Calculated properties

* CoFeMg₁₄O₁₆ in No. 123: DFT-r2SCAN average cobalt spin moment with its induced spin polarisation included 2.94 μ_B, average iron spin moment with its induced spin polarisation included 3.94 μ_B
* CaCuGe₂O₆ in No. 14: r2SCAN+U average copper spin moment with its induced spin polarisation included 1 μ_B
* CrO₃Sr in No. 127: DFT-r2SCAN average chromium spin moment with its induced spin polarisation included 1.84 μ_B
* Eu₂I₂Se in No. 166: r2SCAN+U average europium spin moment with its induced spin polarisation included 6.97 μ_B
* Ag6PdF8 in P-31m: DFT-r2SCAN average palladium spin moment with its induced spin polarisation included 2 μ_B
* O₅PW in No. 15: r2SCAN+U average tungsten spin moment with its induced spin polarisation included 1 μ_B
* Zn2FeWO6 in P1: r2SCAN+U average iron spin moment with its induced spin polarisation included 4 μ_B
* cubic double perovskite Ba₂O₆RuY: DFT-r2SCAN average ruthenium spin moment with its induced spin polarisation included 2.89 μ_B
* Cl₄Cs₂I₂Re in No. 139: r2SCAN+rVV10 average rhenium spin moment with its induced spin polarisation included 3 μ_B
* NiRh₂ in No. 63: DFT-r2SCAN average nickel spin moment with its induced spin polarisation included 0.89 μ_B
* FeGa₂SSe₃ in No. 1: DFT-r2SCAN average iron spin moment with its induced spin polarisation included 4 μ_B
* Lu₅O₁₂Tc₂ in No. 12: DFT-r2SCAN average technetium spin moment with its induced spin polarisation included 1.38 μ_B
* NSb₂Sc₂Ti₂ in No. 139: DFT-r2SCAN average titanium spin moment with its induced spin polarisation included 0.85 μ_B
* AgF₈Na₂Tc in No. 65: DFT-r2SCAN average silver spin moment with its induced spin polarisation included 1 μ_B, average technetium spin moment with its induced spin polarisation included 3 μ_B
* ZrVO4 in Cmmm: r2SCAN+U average vanadium spin moment with its induced spin polarisation included 1 μ_B
* MgCoCl₄·8H₂O in No. 2: r2SCAN+U+rVV10 average cobalt spin moment with its induced spin polarisation included 3 μ_B